- a shorted capacitor of polar (Pca21) Hf0.5Zr0.5O2 (001) between Mo(110) electrodes, 8 cation planes thick, ordered alloy, bcc Mo strained to fit the film, abrupt single-domain model, polarization counted from cubic fluorite, polarized from bottom to top, with one O vacancy between cation planes 6 and 7 from the bottom, on a site that is fourfold in the bulk, one per 79 Å², neutral cell: PBEsol on r2SCAN+rVV10 geometries (remark: not checked against measurements) uncorrected energy cost of creating a vacancy, taking O2 at 0 K as the reference state 5.78 eV
- ferroelectric o-phase (Pca21) Hf0.5Zr0.5O2 (001) layer between two grounded Ti-terminated TiN (111) contacts, 8 cation planes thick, ordered alloy, rock-salt TiN strained to fit the film, abrupt single-domain model, polarization counted from cubic fluorite, polarized from bottom to top, with one O vacancy between cation planes 6 and 7 from the bottom, on a site that is threefold in the bulk, one per 79 Å², neutral cell: LDA on r2SCAN+rVV10 geometries (remark: not checked against measurements; the film became distorted at an interface) uncorrected energy cost of creating a vacancy, taking O2 at 0 K as the reference state 6.58 eV
- (001)-oriented polar orthorhombic Hf0.5Zr0.5O2 (space group Pca2_1) between short-circuited (110)-oriented platinum electrodes, 8 cation planes thick, ordered alloy, fcc Pt strained to fit the film, abrupt single-domain model, polarization counted from cubic fluorite, polarized from bottom to top, with one O vacancy in the outermost layer at the top interface, one per 79 Å², neutral cell: PBEsol on r2SCAN+rVV10 geometries (remark: not checked against measurements; the electrode is strained by up to 5.7%; an electrode reconstructed; includes a change in the film far from the defect) uncorrected energy cost of creating a vacancy, taking O2 at 0 K as the reference state 2.73 eV